Simulation summary

r2SCAN with spin–orbit coupling gives n-type conduction in Ba<sub>3</sub>Sc<sub>2</sub>TeO<sub>9</sub> in P6<sub>3</sub>mc a 900 K Seebeck coefficient when doped to 1e+18 carriers per cubic centimeter of -632 μV K⁻¹, a 900 K Seebeck coefficient when doped to 1e+19 carriers per cubic centimeter of -434 μV K⁻¹, a 900 K Seebeck coefficient when doped to 1e+20 carriers per cubic centimeter of -241 μV K⁻¹ and a 900 K Seebeck coefficient when doped to 1e+21 carriers per cubic centimeter of -76 μV K⁻¹.
r2SCAN with spin–orbit coupling gives electrons in Ca2MgWN4 in Pmn21 a 900 K Seebeck coefficient when doped to 1e+18 carriers per cubic centimeter of -740 μV K⁻¹, a 900 K Seebeck coefficient when doped to 1e+19 carriers per cubic centimeter of -542 μV K⁻¹, a 900 K Seebeck coefficient when doped to 1e+20 carriers per cubic centimeter of -345 μV K⁻¹ and a 900 K Seebeck coefficient when doped to 1e+21 carriers per cubic centimeter of -157 μV K⁻¹.